Simulation summary

According to DFT-HSE06, a pair made of a Hf substitutional on Si and a Sn substitutional on Si in low quartz (silica) (charge -1, spin 1/2, about C1 symmetry, nucleus: Sn with 4 O at 1.99 to 2.06 Å, part of the defect and with the most spin) (remark: a lower, rearranged state exists; the isotropic part lacks core polarization) has a tin-119 hyperfine tensor eigenvalue with the smallest absolute value of -14008 MHz, an intermediate-magnitude principal value of the ¹¹⁹Sn hyperfine tensor of -14055 MHz and an A(¹¹⁹Sn) principal value (largest in magnitude) of -14702 MHz.

At the DFT-HSE06 level, a pair made of a Sb substitutional on Sn and a Zn substitutional on Sn in cassiterite (tin dioxide) (charge +1, spin 1, about C1 symmetry, nucleus: Sn with 6 O at 2.00 to 2.16 Å, 2.16 Å from the atom with the most spin, mean of 2 alike) (remark: the isotropic part lacks core polarization) shows a tin-119 hyperfine tensor eigenvalue with the smallest absolute value of 61.8 MHz, an intermediate-magnitude principal value of the ¹¹⁹Sn hyperfine tensor of 64.8 MHz and an A(¹¹⁹Sn) principal value (largest in magnitude) of 72.8 MHz.

According to DFT-HSE06, Si on Hf's site next to Sn on Hf's site in monoclinic HfO2 [P21/c] (charge -1, spin 1/2, about C1 symmetry, nucleus: Sn with 6 O at 2.05 to 2.44 Å, part of the defect and with the most spin) (remark: this charge is never the stable one; the isotropic part lacks core polarization) has a tin-119 hyperfine tensor eigenvalue with the smallest absolute value of -22014 MHz, an intermediate-magnitude principal value of the ¹¹⁹Sn hyperfine tensor of -22039 MHz and an A(¹¹⁹Sn) principal value (largest in magnitude) of -22389 MHz.